HSE06+BSE gives tetragonal HfSiO4 in I4_1/amd ([001] axis strained uniaxially by +1%) a lowest direct exciton binding energy of 1.004 eV, a first bright exciton energy E_X of 6.621 eV and a BSE refractive index at 589 nm of 2.022. GGA-PBEsol gives triclinic CsB3S5 in P1 ([100] axis strained uniaxially by +3%) a reciprocal of the direction-averaged inverse hole effective mass of 1.927 m0, an elastic strain energy of 3.208 meV/atom and a stress along the uniaxial loading direction (positive for tension) of 1.522 GPa. MACE-MPA-0 (machine-learned potential) gives orthorhombic FeNiB2 in Imma a V/N of 8 A^3/atom. r²SCAN gives Ba3ZnSe4 in R-3c a lattice parameter along the a axis of 9.596 Å, a c-axis length of 19.72 Å, a density of 5.026 g/cc, a mean nearest-neighbor separation of 2.858 Å, a shortest center-to-vertex distance in the Ba coordination polyhedron of 3.358 Å and a longest Ba bond length in the first coordination shell of 3.392 Å. N12 gives cubic AgRu7 in Fm-3m (remark: doubtful) a near-Fermi-level density of states (DOS, window half-width ≈ 0.2 eV) of 1.317 states/eV per atom. optB88-vdW gives tetragonal La2SbSe in P4/mmm a near-Fermi-level density of states (DOS, window half-width ≈ 0.4 eV) of 0.476 states/eV per atom. GGA-PBEsol gives triclinic Pd10SeS7 in P1 ([010] axis strained uniaxially by +1%) a theoretical bandgap energy of 0.0 eV. mBEEF predicts that tetragonal ScRh2NiB in P4/mmm has a near-Fermi-level density of states (DOS, window half-width ≈ 0.2 eV) of 0.053 states/eV per atom. HSE predicts that orthorhombic AgCuCoSn in Pmmm (under +3% shear between [010] and [100]) has a theoretical bandgap energy of 0.0 eV. GGA-PBEsol predicts that orthorhombic Ga2AsSb in Fdd2 (ordered variant in I-42d) has a V/N of 25 A^3/atom. GGA-PBEsol predicts that monoclinic Ag10AlCd in C2/m (ε_biax = -2.25% in the (010) plane, all other strains zero) has a near-Fermi-level density of states (DOS, window half-width ≈ 0.4 eV) of 0.270 states/eV per atom, an elastic strain energy of 14.85 meV/atom and an average in-plane stress (tensile positive) of -6.704 GPa. GGA-PBEsol predicts that rhombohedral B2AsN in R3m has a near-Fermi-level density of states (DOS, window half-width ≈ 0.2 eV) of 0.069 states/eV per atom. r²SCAN predicts that tetragonal WO3 in P-42_1m (under +3% shear between [110] and [001]) has a CBM effective mass of 0.37 m0. Measurements on unstrained WO3 (P21/c) find an electron mass of 0.9 m_e (298 K, approximate value). PET-OMat-S (machine-learned potential) gives trigonal Ga3NP2 in P3m1 an incompressibility of 88 GPa. GGA-PBEsol predicts that triclinic Cu2HPS4 in P1 has a formation energy of -0.3 eV atom⁻¹. LDA predicts that orthorhombic K2PdS2 in Cmc2_1 (remark: doubtful: it includes the strain energy of another functional's geometry) has a formation energy of -1.0 eV atom⁻¹. r²SCAN gives Pb2Nd2ZnW2O12 in R-3 (remark: doubtful: it includes the strain energy of another functional's geometry) a formation energy of -2.5 eV atom⁻¹. GGA-PBEsol gives orthorhombic TiCuGa2 in Cmcm a minimum optical phonon frequency ω_min at the Γ point (imaginary modes negative) of 79.27 1/cm. MS-PBEl gives tetragonal Zr2Pd2Sn in P4/mbm a near-Fermi-level density of states (DOS, window half-width ≈ 0.2 eV) of 0.456 states/eV per atom. PBEsol+SOC predicts that TaMn2Ga in P4/mmm (+1.2% biaxial strain in the (001) plane) has a theoretical bandgap energy of 0.0 eV. rVV10 gives trigonal GaSF in P3m1 (at a pressure of 2 GPa) a reciprocal of the direction-averaged inverse hole effective mass of 1.649 m0. HSE06+D3(BJ) gives C5H5N3O in P-1 (at 2 GPa) a theoretical bandgap energy of 3.5 eV. BEEF-vdW gives rhombohedral SrPd4O8 in R-3m (biaxial ε_∥ = -1.5%, (0001) plane) a theoretical bandgap energy of 0.0 eV. LDA predicts that CaCuAs in P-6m2 has a formation energy of -0.8 eV atom⁻¹.